hybrid DFT (HSE06) run on C dangling bond (backed by three Si) with added NH2 near the interface of SiO2 on the polar faces of 4H-SiC, 0.9 Å from the SiO₂/4H-SiC(000-1) C-face interface (interface 2), on the 4H-SiC side (remark: one site in one model; one charge is only metastable; a lower structure may be missing; this method missed its lab check) finished: defect level (+2/+1) above E_V of 4H-SiC = -0.35 eV